DFT results

compound  symmetry  functional  result
InSbTe$_{2}$  R$\bar{3}$m, No. 166  r2SCAN+rVV10  volume 31 Å^3/atom
YPd$_{2}$Si$_{2}$  I4/mmm, No. 139  DFT (PBEsol)  ρ 7.15 g cm⁻³; energy relative to competing phases -65 meV/atom; DOS(E$_{F}$) 0.47 per eV per atom